Simulation summary

Ga5AlP2As4 (R3) by HSE06 (remark: without LO-TO splitting) -> highest-frequency Γ mode without LO–TO splitting 411 cm-1